First-principles data

hybrid DFT (HSE06) predicts that the (110) pyrite-type GeN2 surface (film thickness 6.6 Å) has a computed band gap of 0.00 eV.
DFT (r2SCAN) gives the (010) WNb surface in Cmmm (film thickness 11.3 Å) a computed band gap of 0.00 eV.
hybrid DFT (HSE06) predicts that the (010) AlCoNb surface in Pnma (film thickness 5.8 Å) has a computed band gap of 0.00 eV.
r2SCAN+SOC predicts that the (11-20) surface of Sc2Au4ZnGa in R-3m (11.5 Å film) has a computed band gap of 0.00 eV.